At the r²SCAN level, Ge1 Mg4 O8 Si1 (I-4, tetragonal) (remark: doubtful: it includes the strain energy of another functional's geometry) shows an enthalpy of formation of -2.75 eV atom⁻¹. At the PBEsol level, Cu1 Ga1 La4 O8 (C2/m, monoclinic) shows an enthalpy of formation of -2.81 eV atom⁻¹. According to PBE+D3(BJ), ordered Hg3P0.5As0.5 (P-6m2, hexagonal) has an enthalpy of formation of 0.32 eV atom⁻¹. At the PBEsol level, a sheet of MnPS3 (remark: doubtful: it includes the strain energy of another functional's geometry) shows an enthalpy of formation of -0.36 eV atom⁻¹.